Simulation summary

| crystal | space group | case | method | remark | net magnetization [μ_B/atom] | expt. |
|---|---|---|---|---|---|---|
| La6Fe6P17 | I-43m | - | DFT-PBE | - | 0.17 | - |
| YNiAl4 | Cmcm | - | DFT-PBE | - | 0.00 | - |
| ZrCrN2 | P4/mmm | (001) plane strained biaxially by +2.25%, remaining dimensions unchanged | DFT (LDA) | - | 0.74 | - |
| Ru3HgC | Pm-3m | -3% uniaxial strain along [110] | DFT-PBE | doubtful | 0.13 | - |
| FeGa2Te4 | P-42m | under biaxial strain of +1% in the (001) plane | DFT-PBE | - | 0.00 | - |
| PdMn | P4/mmm | - | DFT-r2SCAN | not the ground state | 2.30 | - |
| Fe | I4/mmm | - | PW91 | - | 0.00 | Fe (bct, I4/mmm): saturation moment per atom 2.2 μB (40 K, 0.8 nm film on MgO(001), Au capped, polarised neutron reflection) |
| CoIn2Ni | P4/mmm | - | LDA (VWN) | - | 0.17 | - |
| RhCo | R-3m | ε_[0001] = +0.8%, uniaxial | DFT-PBEsol | doubtful | 1.06 | - |
| Ni8CO | P4/mmm | FM state | DFT-PBEsol | - | 0.23 | - |
| FeCo6Pt | P4/mmm | (110) plane strained biaxially by +1.5%, remaining dimensions unchanged | DFT-PBE | - | 1.62 | - |
| ZnCoNiO4 | Imma | - | DFT-PBEsol | - | 0.14 | - |
| fluorite-type CrH2 | - | - | DFT-r2SCAN | not the ground state | 1.06 | - |
| LiPbTiH6 | I-4m2 | - | rSCAN | - | 0.08 | - |
| Cr2AlVSe6 | R3 | - | DFT-PBE | - | 0.80 | - |
| Co7GeSi | P3m1 | - | DFT-PBE | - | 0.97 | - |